Crystal & Case & Theory & Remark & d(Si_ads–Ni_surf), shortest [angstrom] & d(H_ads–Ni_surf), shortest [angstrom] & Internal Cl-Si bond length of the adsorbate [angstrom] & Longest silicon-hydrogen bond length in the adsorbate [angstrom] \\
\hline
SiH2Cl2 adsorbed on Ni-terminated δ-Ni2Si(100) (axes b < a < c) precovered with 5.7 CO per nm² & 1.05 nm² cell & rev-vdW-DF2 & the layer rearranges into a higher form than its reference, and a lower one may exist; an adsorbed state may be short-lived & 2.24 & 1.56 & 2.06 & 1.77 \\